Simulation summary

Crystal; Case; Theory; Remark; Result
amorphous HfO2 film surface with an areal OH density of 6.7/nm²; "reaction O-[C2H6ClSi]* + HfCl4 → O-HfCl3* + [C2H6ClSi]Cl at a full inhibitor layer of dichlorodimethylsilane (bound by SiMe2Cl2 + H* → SiC2H6Cl* + HCl; 3.3 per nm²), less one molecule per cell,, A = 1.19 nm² per cell"; optB88-vdW//r²SCAN+rVV10; "not checked against measurements; one patch of a glass that a learned potential made; other bonds change too"; "reaction energy (from the separated reactants to the adsorbed products) -0.31 eV; reaction energy (from the separated reactants to the separated products) -0.24 eV"
clean W(110) surface; "reaction LaCp3 → C15H14La* + H* (by C-H scission; LaCp3 = tris(cyclopentadienyl)lanthanum) at a full inhibitor layer of aniline (bound by aniline → C6H6N* + ½ H2; 2.7 per nm²), A = 1.48 nm² per cell"; rev-vdW-DF2//r²SCAN+rVV10; "not checked against measurements; the inhibitors move aside, over an unknown barrier"; reaction energy (from the separated reactants to the adsorbed products) -0.40 eV
α-cristobalite SiO2(101) (Si-H coverage 4.9 nm⁻²); reaction Si-H* + Hf(MeCp)2Me(OMe) → Si-OMe* + HfH(MeCp)2Me (Hf(MeCp)2Me(OMe) = methoxo(methyl)bis(methylcyclopentadienyl)hafnium), A = 1.63 nm² per cell; optB88-vdW//r²SCAN+rVV10; not checked against measurements; "reaction energy (from the separated reactants to the adsorbed products) -0.41 eV; reaction energy (from the separated reactants to the separated products) 0.36 eV; desorption energy of the gaseous product 0.77 eV"
bare Cu(111); "reaction C3H7O* → C3H7* + O* at a full inhibitor layer of isopropanol (bound by iPrOH → C3H7O* + ½ H2; 3.4 per nm²), 1.48 nm² cell"; optB88-vdW//r²SCAN+rVV10; "r2SCAN+rVV10 missed its lab check on layers' densities and losses; the products may lie far above their lowest places"; reaction energy (to the adsorbed products) 1.42 eV
clean TiN (100) facet; "reaction [C4H4N]* + MoO2Cl2 → Cl* + [C4H4N]MoO2Cl* at a full inhibitor layer of pyrrole (bound by pyrrole → C4H4N* + ½ H2; 3.9 per nm²), less one molecule per cell,, A = 1.78 nm² per cell"; optB88-vdW//r²SCAN+rVV10; "not checked against measurements; in the adsorbed product the ligand only bridges to the surface"; reaction energy (from the separated reactants to the adsorbed products) -3.37 eV
bare cubic TaN(100), distorted; reaction Mo(cht)(CO)3 → Mo(cht)(CO)2* + CO* (Mo(cht)(CO)3 = tricarbonyl(cycloheptatriene)molybdenum), 1.54 nm² cell; RPBE//r²SCAN+rVV10; "not checked against measurements; a structure isn't fully relaxed; its electronic state is in doubt; the ideal slab's distortion is peculiar to this cell"; reaction energy (from the separated reactants to the adsorbed products, with the surface annealed) -0.12 eV
amorphous Si3N4 with 4.3 NH2 and 4.3 NH per nm², carrying the product of CoCp(CO)2 → Co(C5H5)(CO)* + CO; reaction Co(C5H5)(CO)* + H2 → CoH(CO)* + CpH, 1.16 nm² cell; ωB97M-V//r²SCAN+rVV10; "not checked against measurements; its edge-sharing tetrahedra may be unusually reactive; one patch of a glass that a learned potential made; the precursor's own reaction is doubtful; the reference surface relaxed to a lower form; the slab has a lower form"; "reaction energy (from the separated reactants to the adsorbed products) 0.89 eV; reaction energy (from the separated reactants to the separated products) 1.25 eV; reaction energy (from the separated reactants to the separated products, with the surface annealed) 1.21 eV; desorption energy of the gaseous product 0.36 eV"
amorphous WO3 with 4.1 OH per nm² (a model of tungsten's native oxide); "reaction C6H11* + H2 → C6H12 + H* at a full inhibitor layer of 3-hexyne (bound by hexyne + H* → C6H11*; 2.7 per nm²), 1.46 nm² cell"; optB88-vdW//r²SCAN+rVV10; "r2SCAN+rVV10 missed its lab check on layers' densities and losses; one patch of a glass that a learned potential made"; "reaction energy (from the separated reactants to the adsorbed products) -0.33 eV; reaction energy (from the separated reactants to the separated products) -0.02 eV; desorption energy of the gaseous product 0.31 eV"
bare Ru(0001); "reaction Ru(tmm)(CO)3 → Ru(tmm)(CO)2* + CO* (Ru(tmm)(CO)3 = tricarbonyl(trimethylenemethane)ruthenium) at a full inhibitor layer of diethyl disulfide (bound by Et2S2 → 2 C2H5S*; 2.5 per nm²), less one molecule per cell,, 1.57 nm² cell"; r²SCAN+rVV10; "not checked against measurements; the inhibitors move aside, over an unknown barrier"; reaction energy (from the separated reactants to the adsorbed products) -3.60 eV
amorphous MoO3 with 4.1 OH per nm² (a model of molybdenum's native oxide), carrying the product of Mo(MeCp)(CO)2(NO) → Mo(MeCp)(CO)(NO)* + CO; reaction Mo(MeCp)(CO)(NO)* + H2 → MoH(CO)(NO)* + MeCpH, 1.46 nm² cell; r²SCAN+rVV10; "not checked against measurements; one patch of a glass that a learned potential made; the precursor's own reaction is doubtful"; reaction energy (from the separated reactants to the adsorbed products) 0.48 eV